PET-OMat-S (machine-learned potential) gives MoCoIrGe (No. 216) a lowest optical phonon at the zone centre (negative if imaginary) of 148.9 cm⁻¹. DFT (r2SCAN) gives Ta2FeSi2 (P4/mbm) a volume of 14.1 Å³ per atom. rev-vdW-DF2 predicts that ordered GeS0.25Se0.75 (No. 6) (uniaxial [010] strain of -2%) has an electron effective mass of 0.25 electron masses. LAK gives Ga3AlNAs3 (No. 160) a density of states within about 0.2 eV of the Fermi level of 0.062 states/eV per atom. DFT (r2SCAN) gives V3Ru3Ga2 (No. 160) (remark: doubtful: the average over energy may be far from the value at the Fermi level itself, and can even change the other way) a density of states within about 0.2 eV of the Fermi level of 0.555 states/eV per atom. GLLB-SC predicts that YSc2GaN4 (No. 1) (Cm-type order, 54% pairs of dissimilar atoms) has a calculated band gap of 2.17 eV. DFT-PBEsol gives Li2NbVTe4 (No. 187) a density of 6.469 g/cm³, a mean distance to the nearest neighbour of 2.768 Å, a lattice constant a of 3.678 Å, a lattice constant c of 14.64 Å and a mean distance from the Te site to its 6 nearest neighbours of 2.805 Å. HSE06+BSE gives C3H9ClSi (P21/m) (at 1.5 GPa) a binding energy of the lowest direct exciton of 1.558 eV, an energy of the lowest bright exciton of 6.575 eV and a refractive index at 589 nm with excitons of 1.737. hybrid DFT (HSE06) predicts that Ca4SnGeSe6 (No. 12) has a mean distance from the Se site to its 6 nearest neighbours of 2.961 Å. PET-OMat-S (machine-learned potential) predicts that Co3AgCu3 (I4mm) has a volume of 12.3 Å³ per atom. DFT (r2SCAN) predicts that Ta3Cr2 (No. 139) (under biaxial strain of +1.2% in the (001) plane) has a volume of 15.5 Å³ per atom. hybrid DFT (HSE06) gives corundum-type In2O3 (R-3c) a lattice constant a of 5.500 Å, a lattice constant c of 14.59 Å, a density of 7.240 g/cm³, a mean distance to the nearest neighbour of 2.128 Å, a shortest distance from In to its first shell of neighbours of 2.128 Å and a longest distance from In to its first shell of neighbours of 2.257 Å. As measured, it has a = 5.49, c = 14.52 Å (corundum type) and a density of 7.31 g/cm³ (rhombohedral). DFT (r2SCAN) gives GaSc2N3 (No. 44) a density of 4.137 g/cm³, a mean distance to the nearest neighbour of 2.019 Å, a lattice constant a of 3.361 Å, a lattice constant b of 10.13 Å, a lattice constant c of 4.756 Å and a mean distance from the Sc site to its 4 nearest neighbours of 2.098 Å. r²SCAN+D3(BJ) predicts that C3Te2 (No. 64) has a volume of 25.9 Å³ per atom. MACE-MPA-0 (machine-learned potential) gives Ge2Sb2Te3S2 (Cm) a formation energy of -0.11 eV per atom. PET-MAD-S 1.6 (machine-learned potential) predicts that Cu2SiS3 (No. 44) has an energy relative to the Cc order of 8.089 meV/atom.